Calculated properties

| formula | symmetry | theory | volume [Å^3/atom] |
|---|---|---|---|
| LaScPtNiZn4 | Amm2, #38 | DFT (PBEsol) | 17.4 |